1. RbS4Y [P4/nbm]: r2SCAN+rVV10 ΔEf -1.46 eV atom⁻¹
2. Cu2GeTe3 [Imm2]: r2SCAN+rVV10 minimum site-exchange energy of two unlike atoms 0.96 eV
3. SSb4Sc5 [I4/mmm], (001) surface plane: r²SCAN (remark: on the first side of (001), N next to Sc, H to Sb and Sc) DFT-r2SCAN energy of side-by-side NH3 dissociation products 0.80 eV
4. Hf3N8Sc5 [R-3m]: r²SCAN ΔEf -2.17 eV atom⁻¹
5. Sr4Hf3SnO12 [P-1]: r²SCAN modulus of rigidity (G) 94 GPa, modulus of elasticity 237 GPa
6. YScIr3Al [R3m]: r²SCAN calculated energy band gap 0.00 eV
7. rorisite (CaClF) [P4/nmm]: EOM-CCSD mean photon energy of the F-centre absorption band by equation-of-motion CCSD 3.66 eV, lowest F-center absorption energy (EOM-CCSD) 3.43 eV, EOM-CCSD splitting of the F-centre absorption band 0.69 eV
8. Ag2O4SiZn [Pc], (010) surface plane: r²SCAN ionization potential 5.69 eV
9. TbTiPH [P4/nmm]: r²SCAN ΔEf -1.20 eV atom⁻¹
10. Ag3Ga2InSe6 [I-4], Cl atom occupying a Se lattice site (ClSe): the study of a defect (r2SCAN+rVV10, against HSE06's band edges) E_form (mid-gap Fermi level, growth conditions favoring the defect) 0.81 eV
11. CuS3ScSn [Cmc21], (130) surface plane: HSE06, as a correction to r2SCAN+rVV10 (remark: about 0.4 eV less on a face of like energy) ionization energy of the lowest-energy surface (HSE06) 4.80 eV, HSE06 electron affinity 3.15 eV
12. Mn7F16 [C2/m]: r2SCAN+U maximum local magnetic moment 4.23 μ_B, saturation magnetization 0.88 T, energy gain of the FM state over the most stable alternative spin configuration -7 meV per magnetic atom
13. Ruddlesden-Popper Ba2O4Sn, (001) surface plane: G0W0 from r2SCAN, with the vacuum from r2SCAN G0W0 ionization potential 5.17 eV, EA (G0W0) 0.36 eV
14. CrHf7O16 [P1]: r2SCAN0 (remark: the magnetic order is undecided) magnetization M 0.08 μB per atom
15. ordered Zr0.5Ti0.5As [P63mc], (10-10) surface plane: RPBE RPBE molecular adsorption energy of N2 -0.21 eV
16. MgZn11Mo12O48 [C2]: r2SCANh ΔEf -2.01 eV atom⁻¹
17. α-O3SiSr [C2/c], (10-1) surface plane: HSE06, as a correction to r2SCAN ionization energy (HSE06) 8.00 eV, HSE06 electron affinity 1.58 eV
18. AgCuGeHgS4 [I-4]: r²SCAN ΔEf -0.33 eV atom⁻¹
19. AsBePSn [Cc], Cr atom occupying a Sn lattice site (CrSn): the study of a defect (r2SCAN, against HSE06's band edges) E_form (mid-gap Fermi level, growth conditions favoring the defect) 1.66 eV
20. Ni2Sc [Fd-3m], (211) surface plane, nonmagnetic calculation: r²SCAN work function 3.92 eV
21. Ca15Sb16ScSr8 [Cm]: HSEsol maximum local magnetic moment 0.56 μ_B, saturation magnetization 0.01 T
22. Sn4Te3S [Pmn21], (010) surface: r²SCAN surface energy σ 0.15 J m⁻²
23. HgAsP [R3m]: HSE06 calculated minimum direct band gap 1.57 eV
24. FeMnSi2 [P21], neutral Mn-site vacancy (VMn), under manganese-rich conditions: r²SCAN defect formation energy 1.14 eV
25. Ge4(CO3)Br6·H2O [P21/m]: r2SCAN+rVV10 density ρ 4.19 g/cm^3, energy above the lowest-energy combination of other phases 165 meV/atom, crystal binding energy relative to isolated atoms 3.72 eV atom⁻¹
26. AlCo2Fe2 [R-3m]: r²SCAN ΔEf -0.28 eV atom⁻¹
27. In4O12Sn3 [P-1], Na atom occupying an In lattice site (NaIn): the study of a defect (r2SCAN, against HSE06's band edges) E_form (mid-gap Fermi level, growth conditions favoring the defect) 3.21 eV
28. HfN4Ti2 [Cmcm]: PBEsol average volume per atom 10.1 Å³ per atom
29. Pm2SeO6 [P21/c]: r²SCAN density ρ 6.60 g/cm^3, energy above the lowest-energy combination of other phases 49 meV/atom
30. perovskite HfS3Sr: r²SCAN density ρ 5.17 g/cm^3, energy above the lowest-energy combination of other phases 7 meV/atom, crystal binding energy relative to isolated atoms 5.49 eV atom⁻¹
31. Sn2Ti [Fddd]: r²SCAN bulk modulus K 72 GPa
32. AuCsS3Sn [C2/m]: DD-RSH-CAM with spin-orbit coupling calculated energy band gap 3.30 eV